At the DFT (LDA) level, HfZrTi₂S₈ in P2, No. 3 (remark: doubtful: it includes the strain energy of another functional's geometry) shows an energy of formation of -1.45 eV per atom. According to BLYP, ZrP2S6 in P42/m (remark: doubtful: it includes the strain energy of another functional's geometry) has an energy of formation of -0.64 eV per atom. According to DFT-PBEsol, Nb on the W site (NbW) in tetragonal WO₃ in P4/ncc, No. 130 (1-in-8 replacement) has a lattice constant a of 5.360 Å, a lattice constant c of 7.837 Å, a mean distance from the doped site to its 5 nearest neighbours of 1.925 Å and a change in volume per atom of 3.519 %. According to SevenNet-0+D3(BJ) (machine-learned potential), CdPO3 in R3 has a volume of 16.8 Å³ per atom.